Computed values

When the reaction HfCp2Me2 → Hf(C5H5)2Me* + Me* (HfCp2Me2 = bis(cyclopentadienyl)dimethylhafnium) at a full inhibitor layer of butanethiol (bound by BuSH → C4H9S* + ½ H2; 6.1 per nm²), less one molecule per cell, on W(110) (clean surface) (1.48 nm² cell, gas at 10 Pa) is calculated with transition-state theory on r2SCAN+rVV10 (remark: not checked against measurements; from a constrained structure, not a true saddle; the reference layer relaxed to a lower form; with estimated vibrations), the E_a(from adsorbed state, 250 °C) in the Arrhenius rate law is 4.29 eV, the log10(A / s⁻¹) for the reaction from the adsorbed state at 250 °C is 10.0, the log10 of the surface reaction rate constant relative to the adsorbed state, k in s⁻¹, T = 250 °C is -31.3 and the log10 of the fraction of impinging molecules that react at 250 °C is -44.6.